Simulation summary

Mn3As (space group Cmcm) was studied in r2SCAN, where its net magnetic moment μ equals 0.00 Bohr magnetons per atom.
beta-HfNBr was studied in r2SCAN, where its net magnetic moment μ equals 0.00 Bohr magnetons per atom.
CsTl3TiO4 (space group P1) was studied in HSEsol, where its net magnetic moment μ equals 0.00 Bohr magnetons per atom.
Within r2SCAN, PbAg2SiS4 (space group I-42m) is found to have a net magnetic moment μ of 0.00 Bohr magnetons per atom.
Na2Ba2O6 (space group I213) was studied in r2SCAN, where its net magnetic moment μ equals 0.00 Bohr magnetons per atom.
Within r2SCAN+rVV10, InCuRb2Cl6 (space group Cmcm) is found to have a net magnetic moment μ of 0.00 Bohr magnetons per atom.
Within r2SCAN, CuPmSi (space group P-62m) (remark: 4f moments left out) is found to have a net magnetic moment μ of 0.00 Bohr magnetons per atom.
BPO4 (space group P1) was studied in r2SCAN, where its net magnetic moment μ equals 0.00 Bohr magnetons per atom.
Within r2SCAN+U, CrTaV2O6 (space group R3) is found to have a net magnetic moment μ of 0.00 Bohr magnetons per atom.
PCl5 (space group P-43m) was studied in r2SCAN+D4, where its net magnetic moment μ equals 0.00 Bohr magnetons per atom.
Li3ScCuGa3 (space group R3m) was studied in r2SCAN, where its net magnetic moment μ equals 0.00 Bohr magnetons per atom.
ilmenite-type MnNiO3 was studied in PBE, where its net magnetic moment μ equals 0.20 Bohr magnetons per atom. When it is measured, the saturation moment per atom is 0.088 μB (298 K, room temperature, not ground state).